Li2SiO3 (Cmc21) was studied in DFT (r2SCAN), where its refractive index for light polarized along the a axis equals 1.592, its n (E ∥ b) equals 1.594 and its index of refraction for c-polarized light equals 1.615. In the lab, Li2SiO3 (Cmc21) shows a refractive index of 1.591 (single crystal, at 589 nm, in the basal plane) and a refractive index of 1.599 (at 589 nm, along c).
Ga2ZnTeSe3 (No. 1) was studied in r²SCAN and r²SCAN+rVV10, where its index of refraction (polarization at polar angle 77° from z, azimuth −36° from x) equals 2.702, its index of refraction (polarization at polar angle 58° from z, azimuth 62° from x) equals 2.709 and its index of refraction (polarization at polar angle 35° from z, azimuth −145° from x) equals 2.762.
Mg3Ga2Se6 (R3) was studied in r²SCAN and r²SCAN+rVV10, where its ordinary refractive index equals 2.293 and its index of refraction for c-polarized light equals 2.277.
Y4Na5Si4O16F (No. 82) was studied in DFT (r2SCAN), where its ordinary refractive index equals 1.715 and its index of refraction for c-polarized light equals 1.729.
CdCaBaSb2 (No. 36) was studied in DFT (r2SCAN), where its refractive index for light polarized along the a axis equals 3.285, its n (E ∥ b) equals 3.268 and its index of refraction for c-polarized light equals 3.195.
Within DFT (r2SCAN), As2Se2S (R3m) is found to have an ordinary refractive index of 5.515 and an index of refraction for c-polarized light of 3.592. When As2Se2S (amorphous) is measured, the refractive index is 2.7 (at 1550 nm).
Within r²SCAN and r²SCAN+rVV10, BaAg2SnSe3S (P1) is found to have an index of refraction (polarization at polar angle 89° from z, azimuth −128° from x) of 2.471, an index of refraction (polarization at polar angle 49° from z, azimuth −37° from x) of 2.649 and an index of refraction (polarization at polar angle 41° from z, azimuth 141° from x) of 2.757.
TeSe (No. 1) was studied in r²SCAN and r²SCAN+rVV10, where its index of refraction (polarization at polar angle 73° from z, azimuth 49° from x) equals 3.916, its index of refraction (polarization at polar angle 84° from z, azimuth 141° from x) equals 3.952 and its index of refraction (polarization at polar angle 18° from z, azimuth −111° from x) equals 4.921.
Within DFT (r2SCAN), AlAgSiS4 (No. 82) is found to have an ordinary refractive index of 2.229 and an index of refraction for c-polarized light of 2.214.
wurtzite aluminium antimonide was studied in DFT (r2SCAN), where its ordinary refractive index equals 3.139 and its index of refraction for c-polarized light equals 3.208. As measured, AlSb (F-43m) has a refractive index of 3.14 (long-wavelength electronic limit). As measured, AlSb (cubic, F-43m) has a refractive index of 3.2 (at 5000 nm).
Within DFT (r2SCAN), ZrCu4Te4 (No. 121) is found to have an ordinary refractive index of 3.202 and an index of refraction for c-polarized light of 3.249.
3R-indium(II) selenide was studied in r²SCAN and r²SCAN+rVV10, where its ordinary refractive index equals 2.710 and its index of refraction for c-polarized light equals 2.643.
Within DFT (r2SCAN), BaV2F12 (C2) is found to have an index of refraction (polarization at polar angle 22° from z, azimuth 0° from x) of 1.578, an index of refraction (polarization at polar angle 68° from z, azimuth 180° from x) of 1.581 and a n (E ∥ b) of 1.585.
SrAg2SiSe4 (I222) was studied in DFT (r2SCAN), where its refractive index for light polarized along the a axis equals 2.737, its n (E ∥ b) equals 2.638 and its index of refraction for c-polarized light equals 2.456.
Within r²SCAN and r²SCAN+rVV10, Ge2SeS (No. 160) is found to have an ordinary refractive index of 3.009 and an index of refraction for c-polarized light of 2.637.
Within r²SCAN and r²SCAN+rVV10, arsenic oxide trifluoride (No. 1) is found to have an index of refraction (polarization at polar angle 81° from z, azimuth −89° from x) of 1.463, an index of refraction (polarization at polar angle 9° from z, azimuth 77° from x) of 1.494 and an index of refraction (polarization at polar angle 88° from z, azimuth −179° from x) of 1.604.